Formula  Space group  System  Functional  Remark  Result
ScCo2Ag  P4/mmm  -  PBEsol+DMFT  -  maximum dynamically screened moment of a d shell in the paramagnetic state 0.831 Bohr magnetons; largest instantaneous d-electron local moment 1.562 Bohr magnetons; mass enhancement m*/m 2.619
triclinic Ag2TaAsO6  P-1, No. 2  -  PBEsol  -  electron band mass 0.58 m0
tetragonal Ta4WCr  P4/mmm, No. 123  -  PBEsol  -  lowest optical-branch frequency at the BZ center (negative for an imaginary mode) 42.64 cm^-1
triclinic HfZr3O8  P1, No. 1  -  r2SCAN  -  ΔE_f -3.7 eV per atom
rhombohedral Ba2BN2H  R-3m, No. 166  -  HSE06  -  cell volume per atom 22 Å³/atom
hexagonal Ni3Ge  P6_3/mmc, No. 194  on the lattice of Ni3Sn  WC  -  DOS within ~0.2 eV of E_F 0.851 states/eV per atom
Sr2AgCuAs2  P-6m2  -  SevenNet-0 (machine-learned potential)  -  lowest optical-branch frequency at the BZ center (negative for an imaginary mode) 57.00 cm^-1
tetragonal LuScTe  P4/nmm, No. 129  -  MACE-MPA-0 (machine-learned potential)  -  cell volume per atom 24 Å³/atom
trigonal CaAg2Se2  P-3m1, No. 164  -  PBEsol+D3(BJ)  -  electron band mass 0.11 m0
cubic VOs  Pm-3m, No. 221  -  PBEsol  doubtful  DOS within ~0.2 eV of E_F 1.337 states/eV per atom
rhombohedral CdZn3O4  R3m, No. 160  -  PBEsol  -  bulk modulus K 130 GPa
HfVS2Te2  P-6m2  -  r²SCAN+rVV10  without LO-TO splitting  ω_max(Γ) 376 cm^-1